Computed values

ferroelectric orthorhombic (Pca2_1) Hf0.75Zr0.25O2 with 1.56% uncompensated oxygen vacancies (per O site), zero stress, single Hf24Zr8O63 SQS, homogeneous polarization switching via the tetragonal phase / DFT (PBEsol) (remark: the same calculation in r2SCAN+rVV10 missed its lab check; real films switch at far lower fields) / forward-switching intrinsic E_c, from the steepest gradient of the energy–polarization path: 15.7 MV/cm / backward intrinsic coercive field (maximum-slope estimate from the switching path): 15.7 MV/cm
gas-phase dissociative ionization e⁻ + MeCHO → CH3CO + H⁺ + 2 e⁻, parent molecule: acetaldehyde / B2GP-PLYP-D3(BJ)//ωB97X-D3(BJ) (remark: this method's mean absolute error is over its lab check's limit) / minimum energy thermochemically required for the reaction at 0 K: 17.25 eV
4-layer WS2 slab with stacking order AbA BcB CaC AbA, stacking listed bottom to top, anions in uppercase / r2SCAN+rVV10 / lattice constant (fixed at the monolayer value): 3.173 Å / out-of-plane potential difference (top minus bottom, in vacuum): -162.1 mV / out-of-plane polarization P_2D (positive upward): -1.435 pC/m
gaseous C2H5Cl, name: chloroethane / ωB97M-V//ωB97X-D3(BJ) / Cl 3p AO contribution to the ionized MO (vertical ionization): 83 % / H 1s AO contribution to the ionized MO (vertical ionization): 11 % / C 2p AO contribution to the ionized MO (vertical ionization): 6 % / RMS radius of the orbital vacated by vertical ionization: 1.4 Å